DFT results

r2SCAN predicts that SiO2 (C222_1, orthorhombic) (uniaxial strain ε = +1.5% along [001]) has an energy relative to the unstrained cell of 0.501 meV/atom and a uniaxial stress, positive in tension of 0.692 GPa.
PET-MAD-S 1.6 (machine-learned potential) predicts that ScAuAg (I4mm, tetragonal) (uniaxial strain ε = +2% along [110]) has an energy relative to the unstrained cell of 3.691 meV/atom and a uniaxial stress, positive in tension of 3.134 GPa.
r2SCAN predicts that CsH2N (Cm) (+2% biaxial strain in the (100) plane, other dimensions held) has an energy relative to the unstrained cell of 1.469 meV/atom and a mean in-plane stress, positive in tension of 0.572 GPa.
r2SCAN predicts that AlN (F-43m) (+1.2% shear strain between [001] and [110]) has an energy relative to the unstrained cell of 0.921 meV/atom and a shear stress of 2.359 GPa.
vdW-DF-C09 predicts that Ruddlesden-Popper Sr2TiO4 (I4/mmm, tetragonal) (sheared by +2.25% between the [001] and [110] axes) has an energy relative to the unstrained cell of 1.543 meV/atom and a shear stress of 1.649 GPa.
PET-MAD-S 1.6 (machine-learned potential) gives ordered Zr0.5Ti0.5O2 (C2, monoclinic) ((001) in-plane biaxial strain of +1.5%) an energy relative to the unstrained cell of 3.855 meV/atom and a mean in-plane stress, positive in tension of 3.105 GPa.
rev-vdW-DF2 gives 1T-PtS2 (P-3m1, trigonal) (sheared by +2.25% between the [1-100] and [0001] axes) an energy relative to the unstrained cell of 0.862 meV/atom and a shear stress of 0.647 GPa.
WC predicts that Li7TaO6 (R3, rhombohedral) (uniaxial strain ε = +1.2% along [0001]) has an energy relative to the unstrained cell of 0.539 meV/atom and a uniaxial stress, positive in tension of 1.563 GPa.
r2SCAN predicts that wurtzite BP (P6_3mc, hexagonal) ((11-20) in-plane biaxial strain of +0.75%) has an energy relative to the unstrained cell of 1.881 meV/atom and a mean in-plane stress, positive in tension of 3.394 GPa.
LDA gives MgHgSe2 (I-42d) (+2% uniaxial strain along [001]) an energy relative to the unstrained cell of 0.743 meV/atom and a uniaxial stress, positive in tension of 0.472 GPa.
PBEsol gives BeTe (F-43m) (+0.75% uniaxial strain along [001]) an energy relative to the unstrained cell of 0.251 meV/atom and a uniaxial stress, positive in tension of 0.592 GPa.
PBEsol gives Mg2AgGaTe4 (I-42m, tetragonal) (+4.5% strain along [001], no Poisson relaxation) an energy relative to the unstrained cell of 10.22 meV/atom and a uniaxial stress, positive in tension of 2.269 GPa.
PET-OMAD-S+D3(BJ) (machine-learned potential) gives Föppl-structure LiO (uniaxial strain ε = -1.5% along [11-20]) an energy relative to the unstrained cell of 0.915 meV/atom and a uniaxial stress, positive in tension of -2.547 GPa.
MACE-MPA-0 (machine-learned potential) gives MoCr7 (I4/mmm, tetragonal) ((001) in-plane biaxial strain of -1%) an energy relative to the unstrained cell of 4.145 meV/atom and a mean in-plane stress, positive in tension of -5.388 GPa.
MACE-MPA-0 (machine-learned potential) gives CsRbNa2Ti2O6 (Amm2) (+3.6% uniaxial strain along [100]) an energy relative to the unstrained cell of 11.27 meV/atom and a uniaxial stress, positive in tension of 6.123 GPa.
vdW-DF3-opt1 gives Sn4TiS4Se6 (P3m1) (+0.75% biaxial strain in the (0001) plane) an energy relative to the unstrained cell of 0.981 meV/atom and a mean in-plane stress, positive in tension of 0.942 GPa.
r2SCAN gives B3P2Sb (P3m1) (+0.75% biaxial strain in the (0001) plane) an energy relative to the unstrained cell of 1.646 meV/atom and a mean in-plane stress, positive in tension of 2.637 GPa.
LDA gives Al3P2Sb (I-4m2) (-1% biaxial strain in the (001) plane) an energy relative to the unstrained cell of 1.660 meV/atom and a mean in-plane stress, positive in tension of -1.149 GPa.
PBEsol gives Zn4SeS2Te (I-4, tetragonal) ((100) in-plane biaxial strain of -2%) an energy relative to the unstrained cell of 4.719 meV/atom and a mean in-plane stress, positive in tension of -1.757 GPa.
r²SCAN+D3(BJ)-ATM gives Ba2LaTaO6 (R-3, rhombohedral) (-3% (0001) biaxial strain, out-of-plane dimension fixed) an energy relative to the unstrained cell of 32.33 meV/atom and a mean in-plane stress, positive in tension of -11.54 GPa.
SOGGA gives In4AsPSb2 (I-4, tetragonal) (uniaxial strain ε = +2% along [001]) an energy relative to the unstrained cell of 1.550 meV/atom and a uniaxial stress, positive in tension of 0.854 GPa.
PET-OMat-S (machine-learned potential) gives BaCa2SeO6 (R-3) (+2% biaxial strain in the (0001) plane) an energy relative to the unstrained cell of 7.481 meV/atom and a mean in-plane stress, positive in tension of 3.800 GPa.
PET-MAD-S 1.6 (machine-learned potential) predicts that Si4GeC3 (P-43m, cubic) ((001) in-plane biaxial strain of +1.6%) has an energy relative to the unstrained cell of 6.068 meV/atom and a mean in-plane stress, positive in tension of 4.830 GPa.
PBEsol predicts that zinc-blende CdSe (uniaxial strain ε = +1.5% along [111]) has an energy relative to the unstrained cell of 1.158 meV/atom and a uniaxial stress, positive in tension of 0.901 GPa.